Simulation summary

Calculations on an interstitial O2 molecule in amorphous InGaZnO4 (cooled at 3 K/ps) (mean over sites beside voids) with HISS (remark: a learned potential made the glass; not checked against measurements, and a related check on crystals missed) yield an effective electron–electron correlation energy U of 0.24 eV. With ωB97M-V//r2SCAN+rVV10, we obtain for the reaction Ru(CO)3(tmm·H)* + H2 → Ru(CO)2(tmm·H)(H2)* + CO on methylated amorphous SiO2 (a model of SiOCH), with 2.8 Si-CH3 and 1.4 OH per nm², carrying the product of O-H* + Ru(tmm)(CO)3 → O-Ru(CO)3(tmm·H)* (lateral cell area: 1.45 nm²) (remark: not checked against measurements; a lower path may exist; one patch of a glass that a learned potential made; the precursor's own reaction is doubtful; the slab may have a lower form) an activation energy E_a referenced to the adsorbed state of 1.54 eV and an E_TS − E(separated reactants) of 1.46 eV.